First-principles data

[PBEsol on r2SCAN geometries] TiN(001)/HfO₂(010)/TiN(001) heterostructure with HfO₂ in the monoclinic phase, interstitial O (2.1 Å into the monoclinic HfO2(010) from the electrode's outer plane; nearest its centre are O at 0.0 Å, Hf at 2.0 Å and Ti at 2.1 Å) in a stack (remark: atoms' shifts narrowly missed their lab check; one small model of the interface; the stack has a lower, rebuilt form; includes a wider rearrangement of the stack; atoms move off their sites): defect-induced initial-state N 1s CLS of a single atom at 2.8 Å from the centre of the defect = 0.05 eV, defect-induced initial-state N 1s CLS of a single atom at 2.9 Å from the centre of the defect = -0.40 eV, defect-induced initial-state N 1s CLS of a single atom at 3.0 Å from the centre of the defect = 0.12 eV, defect-induced initial-state O 1s CLS of a single atom at 3.0 Å from the centre of the defect = -0.64 eV, defect-induced initial-state N 1s CLS of a single atom at 3.1 Å from the centre of the defect = -0.06 eV, defect-induced initial-state O 1s CLS of a single atom at 3.2 Å from the centre of the defect = -0.57 eV